Simulation summary

Formula  Symmetry  System  Theory  Remark  Formation energy [eV per atom]
Sn6Te4Se  C2, no. 5  -  r²SCAN  -  -0.13
ZrPt2Se4Te2  Cm, no. 8  2D form, 1-layer-thick film  r2SCAN+rVV10+SOC  doubtful: it includes the strain energy of another functional's geometry  -0.61
MgZrNi2  Fm-3m, no. 225  -  PBEsol  -  -0.34
CaPd3Au2  P6/mmm, no. 191  -  r2SCAN+SOC  -  -0.49